DFT results

| Compound | Case | Method | Remark | Shortest O_ads–Ti_surf bond distance [angstrom] |
|---|---|---|---|---|
| atomic O adsorbed on TiN(111), with a full layer of NH in the places of the next N | coverage 1.08 per nm² | rev-vdW-DF2 | an idealized termination; a bond of the surface opens | 1.65 |